Computed values

According to r²SCAN, a neutral Mo-on-Se antisite (site 1 of 4) in TaMoS₂Se₂ [P3m1] (36-atom cell) has a D(E) averaged from about 0.4 eV below to about 0.4 eV above E_F of 0.450 states/eV per atom.